DFT results

We ran DFT-r2SCAN on heavily doped Si (Fd-3m) with Bi substituting for 0.463% of the host atoms (2.3×10²⁰ cm⁻³) (periodic neutral impurities, r2SCAN lattice of the undoped host, spin-orbit coupling neglected) (remark: the same calculation in HSE06 missed its lab check) and found that its calculated change in the band gap (undoped host with as many electrons in jellium) is -0.002 eV, its optical effective mass (undoped host with as many electrons in jellium) is 0.308 m_e and its unscreened plasma energy (undoped host with as many electrons in jellium) is 1.01 eV.
We ran HSE06-D3(BJ)//r2SCAN+rVV10 on the etch step F2(g) → F (on a further Si) + F (on the site's own Si and its neighbour Ge), with the surface's Si-Ge parted (the first reaction of F2 near the Si-Si back bond of (*Ge)(*GeF)(*Si)SiF) on (100)-oriented Si0.5Ge0.5 with a 2×1 surface whose dimer atoms each carry one F (at a site with one Si that starts bonded to F at 1.59, Si at 2.35, Ge at 2.39 and Ge at 2.47 Å, 1.22 nm² cell) (remark: its k-points omit Γ, so the gap may be too wide; one random arrangement of the alloy) and found that its calculated gap of the thin slab with its surface states (before the step) is 1.82 eV, its highest occupied level of the slab (before the step, relative to vacuum) is -7.38 eV, its lowest unoccupied level of the slab (before the step, relative to vacuum) is -5.55 eV and its calculated gap of the thin slab with its surface states (with the products adsorbed) is 1.61 eV.
When Cl-decorated O vacancy near the interface of amorphous SiO2 on amorphous InGaZnO4 (interface model 2) (1.7 Å deep in a-SiO2, measured from interface 1) is calculated with HISS (remark: one site in one model; one charge is only metastable; a nearby site is lower; a lower state of another sort isn't counted; the same calculation in HSE06 missed its lab check), the transition level above valence band of amorphous InGaZnO4 (+1/0) is 4.35 eV.
When the gas-phase reaction Cu(NEtMe) → CuH + MeN=CHMe is calculated with PBE0-D3(BJ) (remark: not checked against measurements), the reaction enthalpy at 298 K is 55.4 kJ/mol and the reaction entropy at 298 K and 1 bar is 140 J/(mol K).
We ran LAK on r2SCAN geometries on an O atom (bonded to 3 Ga; 2.61 Å from the defect) at interstitial H (charge +1; as a hydroxyl; nearest metals Ga at 2.3 Å, Ga at 2.6 Å, Ga at 2.7 Å, Ga at 2.8 Å and Ga at 2.9 Å) in non-crystalline Ga2O3 (remark: such values missed their lab check; a learned potential made the glass; includes a lasting rearrangement of the glass) and found that its quadrupole coupling C_Q of ¹⁷O is 5.47 MHz.
We ran HSE06 on r2SCAN geometries on an O atom (bonded to 1 Ga and 2 Zn; 3.11 Å from the defect) at an O vacancy holding one H (charge +1; as H on metal; the missing O was bonded to 1 Ga and 3 Zn; nearest metals Ga at 1.7 Å, Zn at 2.0 Å, Zn at 2.3 Å, Zn at 2.6 Å and Ga at 3.8 Å) in a-InGaZnO4 at a low density of 4.75 g/cm³ (remark: such values missed their lab check; a learned potential made the glass) and found that its quadrupole coupling C_Q of ¹⁷O is 3.85 MHz.
When an adatom of K on free-standing monolayer 2H-MoTe2 is calculated with rev-vdW-DF2 (remark: a carrier spreads over the cell; such values missed their lab check), the transition level above valence band (0/-1) is 1.46 eV, the transition level below conduction band (0/-1) is -0.35 eV and the transition level relative to the vacuum level (0/-1) is -3.62 eV.
When the reaction Mo((CH3)3CN)2(NH3)* → Mo((CH3)3CN)(NH3)* + (CH3)3CN* on Mo/N-terminated β-Mo2N(001) is calculated with harmonic transition-state theory on rev-vdW-DF2 (remark: this method missed its lab check on barriers; the program warned about an electronic state), the log10 of the forward rate constant in s⁻¹ (200 °C) is -2.2, the log10 of the forward rate constant in s⁻¹ (300 °C) is 0.3, the log10 of the forward rate constant in s⁻¹ (400 °C) is 2.1 and the log10 of the backward rate constant in s⁻¹ (300 °C, per site at unit coverages) is 4.6.